rhombohedral Li4SrSb2 (No. 166) by DFT-HSE06 -> lowest optical phonon at the zone centre (negative if imaginary) 65.50 cm⁻¹
monoclinic InAl4As2Sb3 (No. 8), uniaxial [010] strain of +1% by DFT-HSE06 -> lowest optical phonon at the zone centre (negative if imaginary) 47.34 cm⁻¹